Crystal; Symmetry; System; Functional; Result
body-centered cubic elemental tantalum; -; pressure: 4 GPa; r2SCAN; "DOS within ~0.2 eV of EF 1.241 states/eV per atom; average Fermi velocity 6.266 10⁵ m/s"
Cs2LiAsI6; P4/mmm; +3% biaxial strain in the (001) plane, other dimensions held; PBE+D3(BJ); DOS within ~0.2 eV of EF 0.392 states/eV per atom